Simulation summary

According to HSE06, triclinic C17H12BrFN2O2 (space group P-1) has a theoretical band-gap energy of 2.83 eV.

According to HSE06, NaLiMn(CO3)(PO4) (space group P21) has a theoretical band-gap energy of 2.72 eV.

According to r²SCAN+rVV10, tetragonal CePuAs2 (space group P4/mmm) has a theoretical band-gap energy of 0.00 eV.

According to HSE06, orthorhombic Bi2FeIrO8 (space group Cmmm) has a theoretical band-gap energy of 0.00 eV.